When interstitial H in GaAl7N8 (Cm) (an ordered alloy) is calculated with DFT-HSE06 (remark: a lower state may be missing), the maximum stable charge state, q_max is 1 e and the lower end of the stable charge-state range is -1 e.

We ran r2SCAN+rVV10 with HSE06 band edges on interstitial Ru in zinc-blende InSb (F-43m) (with the pure elements as reservoirs) (remark: an unsure finite-size correction; a lower state may be missing; the guest may have taken a host atom's site; not checked against measurements) and found that its formation energy for EF in the middle of the band gap is 2.45 eV and its lowest-formation-energy charge state at midgap is 1 e.

When the Al vacancy on the Ca-terminated (311) surface of C15 Al2Ca (lowest-energy termination, no surface reconstruction) is calculated with DFT-PBEsol (remark: the same calculation in r2SCAN missed its lab check on pure metals' adatoms; a lower path may exist; this ideal face wouldn't be stable in equilibrium), the migration energy perpendicular to [0-11] is 1.63 eV and the effective diffusion barrier across [0-11], formation energy plus migration barrier, stoichiometric crystal at 300 °C is 1.86 eV.

When Si2Cl6 adsorbed on the β-Si3N4(0001) surface bearing 6.0 F and 6.0 NH groups per nm² (adsorbed without dissociation, 0.67/nm²) is calculated with r2SCAN+rVV10, the total Bader charge summed over the adsorbate atoms, net of nuclear charge is 0.04 e and the ΔE_vac on adsorption is -0.03 eV.